NaLaZr2O6 (Pmn21) by MACE-MPA-0 (machine-learned potential) → incompressibility 138 GPa
B2Co3Ni (Fmm2) by PET-OMat-S (machine-learned potential) → incompressibility 260 GPa
Hf4Ru5Zn (P4/mmm) by DFT (PBEsol) → formation energy per atom -0.61 eV per atom
Al5As3In2P4 (R3m) by PET-MAD-S 1.6 (machine-learned potential) → atomic volume 23.0 Å³ per atom
L10 RhV, at a pressure of 12 GPa by GW (G0W0 from PBEsol) → electronic DOS in a window of about ±0.2 eV centered on the Fermi energy 0.969 states/eV per atom, mean magnitude of the group velocity on the Fermi surface 4.621 10⁵ m/s
GeO8Sn3 (Pmmm), (010) in-plane biaxial strain of -0.5% by DFT (PBEsol) → CBM effective mass 0.18 mₑ
CrMo8 (I4/mmm), (001) in-plane biaxial strain of -2% by r2SCAN+rVV10 → electronic DOS in a window of about ±0.2 eV centered on the Fermi energy 0.577 states/eV per atom, strain energy 22.97 meV atom⁻¹, average in-plane normal stress (+ tensile, − compressive) -12.43 GPa
F6GeK2Mn (R-3), (0001) in-plane biaxial strain of -2% by WC → magnetic moment per atom 0.50 μB per atom
Cu5Ti (F-43m) by DFT-LDA → electronic DOS in a window of about ±0.2 eV centered on the Fermi energy 0.708 states/eV per atom
C6H6N2O2Te (P-1) by mBEEF → orientationally averaged effective hole mass (harmonic average) 2.370 mₑ
S2Sn3Te (Immm) by r2SCAN meta-GGA → formation energy per atom -0.30 eV per atom
Ge2Ni (Cmce), (010) in-plane biaxial strain of +2% by MACE-MPA-0 (machine-learned potential) → strain energy 6.771 meV atom⁻¹, average in-plane normal stress (+ tensile, − compressive) 3.407 GPa
BaHgKSb (P-43m) by PBEsol+D3 (remark: doubtful: it includes the strain energy of another functional's geometry) → formation energy per atom -0.64 eV per atom
HgLi2S2SnTe2 (Ama2) by PBEsol+D3 (remark: doubtful: it includes the strain energy of another functional's geometry) → formation energy per atom -0.53 eV per atom
B3N (Cmmm) by rev-vdW-DF2 → computed band gap 0.00 eV
AsFO (Cc), at a pressure of 2 GPa by rVV10 (remark: doubtful: two programs disagree under rVV10) → orientationally averaged effective hole mass (harmonic average) 1.504 mₑ
Al5IrTa2 (C2/m), +3.6% [010] uniaxial strain, lateral dimensions fixed by DFT (PBEsol) → electronic DOS in a window of about ±0.2 eV centered on the Fermi energy 0.560 states/eV per atom, strain energy 15.93 meV atom⁻¹, axial stress under uniaxial loading (tensile positive) 8.587 GPa
CScTeY (P6_3mc) by DFT (PBEsol) (remark: without LO-TO splitting) → highest-frequency Γ mode without LO–TO splitting 464 cm^-1
BeCd3S2Te2 (R3m) by MACE-MPA-0 (machine-learned potential) → c44 13.11 GPa, Hill-averaged Poisson ratio 0.347, isotropic aggregate V_P 3.704 km/s, aggregate shear-wave velocity V_S 1.791 km/s, Debye temperature Θ_D from the average sound velocity 198.0 K
Ba2RuAu (R3m) by PET-OMat-S (machine-learned potential) → atomic volume 40.1 Å³ per atom
MnSe8W3 (R-3m) by r2SCAN+rVV10 → electronic DOS in a window of about ±0.4 eV centered on the Fermi energy 0.480 states/eV per atom, spin polarization P close to the Fermi level 7.71 %, max. atomic spin moment m_s 3.519 Bohr magnetons
Co3NiSi4Ti2 (C222) by r2SCAN meta-GGA → Debye temperature Θ_D from the average sound velocity 575.2 K
Ag5Al4 (Immm), +1.2% biaxial strain in the (010) plane by DFT-LDA → electronic DOS in a window of about ±0.2 eV centered on the Fermi energy 0.363 states/eV per atom
BaMg2O8P2 (P-3), (0001) plane strained biaxially by -3%, remaining dimensions unchanged by rSCAN → CBM effective mass 0.53 mₑ
Pt3Se7TaTe (Pm) by HISS → electronic DOS in a window of about ±0.4 eV centered on the Fermi energy 0.310 states/eV per atom
Cd6Hg2Se5Te3 (P3m1) by PET-OMAD-S (machine-learned potential) → formation energy per atom -0.40 eV per atom
GaAl4BSb6 (P3m1) by PET-OMAD-S (machine-learned potential) → Voigt–Reuss–Hill shear modulus 28.79 GPa, Young's modulus E in the Hill approximation 73.41 GPa, c11 93.96 GPa, c12 33.45 GPa, c13 31.15 GPa, c33 111.1 GPa
MnPt3Ni4 (P4/mmm), +1% biaxial strain in the (001) plane, other dimensions held by DFT (PBEsol) (remark: not the ground state) → average nearest-neighbour interatomic distance 2.568 Å, shortest bond length from Pt to its first coordination sphere 2.608 Å, longest Pt–X distance (X = first-shell neighbor) 2.712 Å
Al3Ga3Ir2Rh4 (Pmmm), [100] axis strained uniaxially by +1.6% by r2SCAN meta-GGA → longest Al–X distance (X = first-shell neighbor) 2.604 Å, mean lateral strain ε_lat -0.607 %
Ag2RbSe2Tl (P-3m1), P-3m1 ordered phase, 62% dissimilar pairs by PET-MAD-S 1.6 (machine-learned potential) → energy measured from that of the P-3m1 ordering with an unlike-pair fraction of 25% 10.02 meV atom⁻¹
Al4Ni7Pd (Pm) by MACE-MPA-0 (machine-learned potential) → incompressibility 165 GPa
CuHfRu2 (P4/mmm) by DFT (PBEsol) → incompressibility 227 GPa